{"compound": "AlInTeS₂", "space_group": "Cm", "method": "r²SCAN+D3(BJ)", "⟨d_NN⟩ for S [angstrom]": 2.265, "⟨d_NN⟩ for Te [angstrom]": 2.617}
{"compound": "Li₂H₆SO₃", "space_group": "Amm2", "method": "HSE06+D3", "⟨d_NN⟩ for S [angstrom]": 2.080}